| formula | system | method | remark | ionization potential [eV] |
|---|---|---|---|---|
| BrNZn₂ | 2D slab, in-plane strain: -1%, biaxial | HSE06@PBE | doubtful | 5.14 |